First-principles data

At the DFT (PBEsol) level, tetragonal Zn5Se4Te(100) surface (I-4m2, no. 119) (film 6.1 angstroms in thickness) shows an ionization potential of 5.31 eV.
At the WC level, a 2D form of orthorhombic WMoSe4 (Pmmn, no. 59) (3-layer-thick film) shows an ionization potential of 4.96 eV.
According to PBE+D3(BJ), cubic boron arsenide(110) surface (film 6.8 angstroms in thickness) has an ionization potential of 5.24 eV.
According to RPBE, the (11-20) surface of 2H-CuAlO2 (P63/mmc) (7.1 Å film) has an ionization potential of 4.41 eV.